Computed values

formula, symmetry, case, theory, remark, result
"Si(110) with a full monolayer of H, one bound to each top Si atom", -, "O atom (in CH3O2; bonded to H and C) of reacted HCOOH (turned into CH3O2 (with H from the slab, on Si)), at a coverage of 0.80/nm²", PBEsol ΔSCF on r²SCAN+rVV10 geometries, other products may be lower, "core-level O 1s binding energy (from the vacuum level of the adsorbate-free surface, calibrated to one measured line) 537.77 eV"
a free-standing (110) film of 10 cation layers cut from zinc blende (F-43m) GaN, -, "indexed on a 4.5 × 4.5 × 4.5 Å cell, 2×2 cell, with 6 H2O taken up on each face per 57 Å² cell", r²SCAN+rVV10, not checked against measurements, "effective coordination number in cation layer 1 (counted from the surface, mean of both faces) 4.2; effective coordination number in cation layer 2 (counted from the surface, mean of both faces) 4.0; effective coordination number in cation layer 3 (counted from the surface, mean of both faces) 4.0; effective coordination number in cation layer 4 (counted from the surface, mean of both faces) 4.0; effective coordination number in cation layer 5 (counted from the surface, mean of both faces) 4.0"
bimolecular gas-phase exchange NbCl₅ + GeH₄ → NbHCl₄ + GeH₃Cl, -, -, ωB97X-D3(BJ), -, reaction entropy at 298 K and 1 bar 28.6 J/(mol K); zero-point contribution to the reaction enthalpy 3.5 kJ/mol
single Ni atom adsorbed on a free-standing buckled antimonene monolayer, -, -, r²SCAN+rVV10, not checked against measurements, binding energy of the free neutral atom to the sheet (positive if bound) 3.90 eV
monoclinic HfO2, P21/c, "Ti on Hf's site next to Zr on Hf's site, charge -2, spin 1, about C1 symmetry, nucleus: Ti with 7 O at 2.14 to 2.34 Å, part of the defect and with the most spin", PBEsol on HSE06 geometries, not checked against measurements, quadrupole coupling eQVzz/h of ⁴⁷Ti -20.2 MHz
bare C-type (bixbyite) In₂O₃(111), -, "band of the Hf-O stretch of O bonded to Hf and two In (one mode per cell) at the reacting site after the step HfCl4 → HfCl3* + Cl*, 1.8 nm² surface cell", rev-vdW-DF2, not checked against measurements; the product may have lower forms, "infrared intensity (per cell, field normal to the surface) 100 km/mol"
amorphous Ga-Zn mixed oxide with a molar Ga-to-Zn ratio of 2:1, -, "O atom (bonded to 3 Ga; 3.40 Å from the defect) at an O vacancy holding one H (charge -1; as H on metal; the missing O was bonded to 2 Ga and 1 Zn; nearest metals Ga at 1.6 Å, Zn at 1.8 Å, Ga at 3.1 Å, Zn at 3.4 Å and Ga at 3.5 Å)", LAK on r²SCAN geometries, such values missed their lab check; a learned potential made the glass; metals trap two of the electrons, quadrupole coupling C_Q of ¹⁷O 4.83 MHz
clean a-Al₂O₃ slab, -, "C atom (in CH3O; bonded to 3 H and O) of reacted MeOH (split into CH3O (on Al) and H (on O)), at a coverage of 0.90/nm²", r²SCAN+rVV10, "one small patch, and a learned potential made the glass; other products may be lower", bond length C-H 1.09 Å; bond length C-O 1.42 Å; height above the adsorbate-free surface's top heavy atom 1.9 Å
"O-covered Ir(111) (0.25 ML, fcc sites, 2×2)", -, "C atom (in C4H11NSi; bonded to 2 H, N and C; one of 2 alike) of reacted SiH3(NEt2) (split into C4H11NSi (on Ir and O), OH (with O from the slab, with no bond to the surface) and H (on Ir)), at a coverage of 0.98/nm²", PBEsol ΔSCF on r²SCAN+rVV10 geometries, not checked against measurements; other products may be lower, "core-level C 1s binding-energy shift (relative to C bonded to 2 H, N and C in gaseous SiH3(NEt2), after adding the adsorbate-free surface's work function) -0.73 eV"
beta-gallium sesquioxide, -, "carbon–titanium complex (C(O)–Ti(Ga)), charge 0, spin 1/2, on the Ga site with 6 O at a mean 2.00 Å and the O site with 3 Ga at a mean 1.87 Å, about Cs symmetry, nucleus: Ga with 3 O at 1.86 to 1.89 Å and 1 C at 1.89 Å, 1.89 Å from the atom with the most spin, mean of 2 alike", r²SCAN on HSE06 geometries, this charge is never the stable one; the isotropic part lacks core polarization; in a test radical the isotropic part was over 25% off the all-electron value, isotropic ⁶⁹Ga hyperfine coupling a -130 MHz; axial ⁶⁹Ga hyperfine coupling b (A∥ = a + 2b) 4.34 MHz
"4H-SiC(0001), with one H on each top Si atom, after replacing 1.0 H per nm² by Cl", -, 0.98 nm² cell, HSE06//r²SCAN+rVV10, on the hexagonally stacked one of this polytype's two terraces; r2SCAN+rVV10 missed its lab check on level shifts, shift of the vacuum level from the unmodified surface (against the potential deep in the slab) 0.17 eV
second transition state in the aqueous cleavage of the Si-O bond of Si(OH)3-OH by water (helped by F⁻), -, "3 further explicit waters, etchant at 1 mol/L, associative path; at this point: 2 H transfers", ωB97M-V/SMD//B3LYP-D4, -, Si-O Wiberg bond order (bond to the leaving group) 0.49; intrinsic atomic orbital charge on the central Si 1.87 e; intrinsic atomic orbital charge on the leaving O -0.84 e
zircon-type hafnium(IV) silicate, -, "silicon–vacancy complex (Si(Hf)–V(O)), charge +1, spin 1/2, about Cs symmetry, nucleus: O with 1 Si at 1.63 Å and 2 Hf at 2.20 to 2.23 Å, 1.63 Å from the atom with the most spin", DD-PBE0 on HSE06 geometries, this charge is never the stable one, isotropic ¹⁷O hyperfine coupling a -68.0 MHz; axial ¹⁷O hyperfine coupling b (A∥ = a + 2b) -14.7 MHz; quadrupole coupling eQVzz/h of ¹⁷O 3.57 MHz; net spin on the atom (in its Voronoi cell) 0.093 electrons
polar orthorhombic (Pca21) HfO₂ with Mg on 6.25% of the cation sites and W on 6.25% of the cation sites, -, "stress-free, single Hf₂₈Mg₂W₂O₆₄ special quasirandom structure, collective polarization reversal through the Pbcm intermediate with oxygen crossing the cation planes", r²SCAN, not checked against measurements, "switching barrier 161.9 meV per formula unit; energy of the reversed state relative to the start, with the dopants left in place 2.6 meV per formula unit; spontaneous polarization (half the charge switched along c) 71.1 μC/cm²"
bare (100)-oriented copper surface, -, "ordered monolayer of the alcohol C18H38O (R-OH → RO* + ½ H2, R = octadecyl)", optB88-vdW on rev-vdW-DF2 geometries, this kind of calculation missed its lab check, "packing density with the lowest energy per molecule (out of 3.94, 4.51 and 5.26) 5.26 molecules/nm²"
Zn on Al's site near the interface of amorphous Al2O3 on amorphous InGaZnO4, -, "2.0 Å into the amorphous Al2O3 from interface 2, at a site bonded to 4 O", HSE, one site in one model; a metastable level; the glass itself may hold the carrier; this method missed its lab check, transition level above valence band of amorphous InGaZnO4 (0/-1) 0.95 eV; transition level below conduction band of amorphous InGaZnO4 (0/-1) 1.67 eV; transition level above valence band of amorphous Al2O3 (0/-1) 0.75 eV; transition level below conduction band of amorphous Al2O3 (0/-1) 4.69 eV
gas-phase dissociative ionization e⁻ + GaF3(SMe2) → GaF2(SMe2)⁺ + F + 2 e⁻, -, -, CCSD(T)//ωB97X-D3(BJ), not checked against measurements, thermochemical threshold energy at 0 K 12.47 eV
amorphous In-Ga-Zn oxide (In:Ga:Zn = 2:1:3), -, "O atom (bonded to 2 In and 2 Zn at 2.03 to 2.20 Å), defect-free, quenched sample 6", r²SCAN with semicore states, such values missed their lab check; a learned potential made the glass, quadrupole coupling C_Q of ¹⁷O 2.93 MHz
bare Rh(111), -, "band of the skeletal bend at CH bonded to two C and Ru (mixed with the skeletal bend at Ru bonded to five C and three Rh; bend of CH bonded to two C and Ru; the higher in wavenumber of 2 such; 2 modes per cell) at the reacting site after the step RuCp2 → Ru(C5H5)* + C5H5*, 1.0 nm² cell", GGA-PBEsol, such values missed their lab check in r2SCAN+rVV10; the product may have lower forms, harmonic wavenumber (intensity-weighted mean) 796 cm-1
titanium trialuminide, "I4/mmm, tetragonal", "vacancy-assisted yttrium migration, on the Al sublattice, in a pair with one Al vacancy", r²SCAN, -, magnetic moment of Y (at the transition state) 0.1 μB; relaxation volume (at the transition state) 14.2 Å³; shortest Y-Al distance (at the transition state) 2.81 Å; shortest Y-Ti distance (at the transition state) 2.81 Å
F-decorated V_N near the interface between SiO₂ and the polar GaN surfaces, -, "1.3 Å deep in GaN, interface 1, Ga-face (0001) GaN/SiO₂", r²SCAN, one site in one model; a metastable level in HSE06; the same calculation in HSE06 missed its lab check, transition level above valence band of GaN (+2/+1) 1.54 eV
B-diniobium pentoxide, "C2/c, monoclinic", interstitial argon (Arᵢ), G0W0 from r²SCAN + r²SCAN relaxation energies, a lower state may be missing; the carriers may be the host's own; the host's gap is unsure; the carriers probably lie mostly on the host's atoms; the guest may have taken a host atom's site; not converged with the cell's size; not checked against measurements, transition level above valence band (+4/+3) 0.66 eV; transition level above valence band (+3/+2) 1.20 eV; transition level above valence band (+2/0) 1.85 eV
a shorted capacitor of wurtzite Al0.67Sc0.33N (0001) between Ru(0001) electrodes, -, "8 cation planes thick, ordered alloy with zigzag chains of the rarer cation, hcp Ru strained to fit the film, abrupt single-domain model, with 1/3 N added for each outermost cation at its top interface, polarized toward the top interface", RPBE on r²SCAN+rVV10 geometries, not checked against measurements, shift of the top interface's electron barrier from the stoichiometric interface's 0.14 eV
hexagonal lanthanum sesquioxide, -, "nitrogen–zirconium complex (N(O)–Zr(La)), charge +1, spin 1/2, on the O site with 6 La at a mean 2.73 Å, about C1 symmetry, nucleus: O with 4 La at 2.36 to 2.50 Å, 4.87 Å from the atom with the most spin", HSE, this charge is never the stable one, principal ¹⁷O hyperfine value (smallest in size) -2.69 MHz; principal ¹⁷O hyperfine value (middle in size) -2.74 MHz; principal ¹⁷O hyperfine value (largest in size) -8.99 MHz; core-polarization part of the isotropic ¹⁷O hyperfine coupling 1.70 MHz
cubic strontium titanium trioxide, -, "interstitial argon (Arᵢ), chemical potentials referenced to the elemental phases", rev-vdW-DF2 with HSE06 band edges, a lower state may be missing; not checked against measurements, formation energy with Fermi level in mid gap 6.39 eV; most stable charge with Fermi level in mid gap 2 e
low quartz (silicon(IV) oxide), -, "sulfur–tin complex (S(O)–Sn(Si)), charge-state-specific ground-state geometry", HSE, the supercell may bias an open shell's anisotropy; not checked against measurements, "change in formation energy at a hydrostatic volume change of -1.5% (charge -1, Fermi level at the valence band top) 156 meV; change in formation energy at a hydrostatic volume change of +1.5% (charge -1, Fermi level at the valence band top) -149 meV; change in formation energy at -2% biaxial strain in the (001) plane (charge -1, Fermi level at the valence band top) 375 meV; change in formation energy at -1% strain under uniaxial stress along [100] in the most favourable orientation (charge -1, Fermi level at the valence band top) 45 meV; change in formation energy at +1% strain under uniaxial stress along [100] in the most favourable orientation (charge -1, Fermi level at the valence band top) -128 meV"
C interstitial near the SiO₂/4H-SiC(11̄00) interface, -, "5.7 Å into the amorphous SiO2 from interface 1, bonded to 1 O + 1 Si at charge +2, bonded to 1 O + 2 Si at charge -2, Fermi level at the VBM of 4H-SiC, against graphite", HSE, one site in one model; includes a wider rearrangement of the stack; its depth differs with its charge; not checked against measurements, formation energy (charge +2) 3.24 eV
P-for-Si substitution at a Si dangling bond with three N back-bonds near the interface of Si₃N₄ on polar GaN surfaces, -, "5.1 Å inside the a-Si₃N₄ layer, measured from interface 2 with the N-face (0001̄) of GaN", r²SCAN, one site in one model; one charge is only metastable; the same calculation in HSE06 missed its lab check, transition level above valence band of GaN (0/-1) 2.48 eV
pristine AlN (101̄0) facet, -, "C atom (bonded to 3 H and Pt; C-Pt 2.05 Å; one of 2 alike) of adsorbed Pt(MeCp)Me3 (with a ligand detached from its metal), at a coverage of 1.08/nm²", r²SCAN on r²SCAN+rVV10 geometries, "partly dissociated, with a bond stretched by over 18%", "Bader charge of C (ground state) -0.16 e; Bader charge of C (with the core hole, counting its charge) -1.04 e; adsorbate's gain of Bader electrons with the core hole (which overstates the charge transfer) 0.34; range of the initial-state C 1s shifts over the like atoms (highest less lowest) 0.06 eV"
amorphous 1:2:1 indium-gallium-zinc oxide, -, "H atom (neighbours Ga at 1.65 Å (which has 3 O), Ga at 1.80 Å (4 O); nearest O at 2.61 and 2.64 Å) at an O vacancy holding one H (charge -1; as H on metal; the missing O was bonded to 1 In and 2 Ga; nearest metals Ga at 1.9 Å, Ga at 1.9 Å, Zn at 3.0 Å, Ga at 3.1 Å and Ga at 3.2 Å)", LAK on r²SCAN geometries, "such values missed their lab check, which had only other elements; a learned potential made the glass; it may ionize in a larger cell; metals trap two of the electrons, and in HSE06 such forms are almost never as stable as charge +1; includes a lasting rearrangement of the glass", quadrupole coupling C_Q of ²H 0.079 MHz; field-gradient asymmetry η 0.29
SiH₃N(CH₃)₂* → N(CH₃)₂* + SiH₃* on tetragonal WSi₂(112) (Si-terminated) with 14.5 Si/nm² preadsorbed, -, supercell area of 1.24 nm², optB88-vdW//rev-vdW-DF2, the same calculation in rev-vdW-DF2 missed its lab check on clean surfaces' barriers; the search may have missed a lower arrangement of the layer, "activation barrier from the adsorbed reactant 0.53 eV; energy of the transition state relative to the gas-phase reactant -0.69 eV; energy of the transition state less that on the clean surface, both relative to the gas 0.00 eV"
"Zn₂SnO₄ (P₄₁₂₂) with Ta replacing 25% of the Sn atoms, i.e. 3.1×10²¹ Ta atoms per cm³", -, "periodically doped with neutral impurities, r2SCAN cell parameters from before doping, excluding SOC", HSE06 on r²SCAN geometries, not checked against measurements, spectral weight kept by the unfolded band (at the Fermi surface) 67 %; share of the band on Ta (at the Fermi surface) 16 %; share of the band on the replaced atom before doping (at the Fermi surface) 6.1 %